* aqueous [Al(C6H5O2)(H2O)4]²⁺, octahedral, singlet, ligand bound by 1 phenolic O and 1 phenolic OH, protonated at coordinated phenolic O; ligand, in any protonation state: catecholate: ωB97M-V/SMD//B3LYP-D4 with no outer waters Wiberg bond order from Al to the ligand's phenolic O 0.50, Wiberg bond order from Al to the ligand's phenolic OH 0.33, smallest Wiberg bond order among the Al–OH2 bonds 0.36, max. WBI(Al–OH2) 0.37